Relaxed structures from a DFT study of these cases:
- cleavage on the (001) plane of Ag3Sn (Pmmn); D0a structure, axes b < c < a
- the (001) surface of Ag3Sn (Pmmn); D0a structure, axes b < c < a, cut between atomic planes 1.75 Å apart, with Ag and Sn outermost on both sides

They can include metastable forms, forms that only their symmetry keeps from distorting, and reference structures, such as a clean host or a free molecule. Many lattices were held, and may come from another functional. Learned potentials proposed many of the starting structures, and made any amorphous part.

The crystal (Ag3Sn), relaxed in r2SCAN with the lattice free:
{"group": "Pmmn", "origin": 2, "cell": {"a": 4.814, "b": 6.041, "c": 5.19}, "sites": [["Ag", "2b", 0.25, 0.75, 0.6742], ["Ag", "4e", 0.25, 0.5006, 0.1634], ["Sn", "2a", 0.25, 0.25, 0.6689]]}

A slab (18 Ag and 6 Sn atoms), relaxed in r2SCAN with the first 8 atoms held:
24
Lattice="4.8137 0 0 0 6.0408 0 0 0 26.3" pbc="T T F"
Sn 0 0 11.44
Ag 0 3.02 11.467
Ag 2.407 1.506 12.31
Ag 2.407 4.534 12.31
Ag 0 1.514 14.006
Ag 0 4.527 14.006
Ag 2.407 0 14.849
Sn 2.407 3.02 14.876
Sn 0 0 6.175
Ag 0 3.02 6.393
Ag 2.407 1.472 7.063
Ag 2.407 4.569 7.063
Ag 0 1.479 8.793
Ag 0 4.562 8.793
Ag 2.407 0 9.641
Sn 2.407 3.02 9.614
Sn 0 0 16.702
Ag 0 3.02 16.675
Ag 2.407 1.542 17.524
Ag 2.407 4.499 17.524
Ag 0 1.548 19.253
Ag 0 4.493 19.253
Ag 2.407 0 19.923
Sn 2.407 3.02 20.142

A slab (18 Ag and 6 Sn atoms), relaxed in r2SCAN with the first 8 atoms held:
24
Lattice="4.8137 0 0 0 6.0408 0 0 0 26.4" pbc="T T F"
Ag 0 1.514 11.44
Ag 0 4.527 11.44
Ag 2.407 0 12.283
Sn 2.407 3.02 12.31
Sn 0 0 14.064
Ag 0 3.02 14.091
Ag 2.407 1.506 14.934
Ag 2.407 4.534 14.934
Ag 0 1.512 6.484
Ag 0 4.529 6.484
Sn 2.407 3.02 6.926
Ag 2.407 0 7.003
Sn 0 0 8.945
Ag 0 3.02 9
Ag 2.407 1.545 9.687
Ag 2.407 4.496 9.687
Ag 0 1.476 16.687
Ag 0 4.565 16.687
Ag 2.407 0 17.374
Sn 2.407 3.02 17.429
Sn 0 0 19.449
Ag 0 3.02 19.371
Ag 2.407 1.508 19.891
Ag 2.407 4.533 19.891

The crystal (Ag3Sn), relaxed in PBEsol with the lattice free:
{"group": "Pmmn", "origin": 2, "cell": {"a": 4.762, "b": 5.95, "c": 5.133}, "sites": [["Ag", "2b", 0.25, 0.75, 0.6741], ["Ag", "4e", 0.25, 0.501, 0.1631], ["Sn", "2a", 0.25, 0.25, 0.6672]]}

The crystal (Ag3Sn), relaxed in RPBE with the lattice free:
{"group": "Pmmn", "origin": 2, "cell": {"a": 4.938, "b": 6.18, "c": 5.313}, "sites": [["Ag", "2b", 0.25, 0.75, 0.6744], ["Ag", "4e", 0.25, 0.5007, 0.1638], ["Sn", "2a", 0.25, 0.25, 0.6679]]}
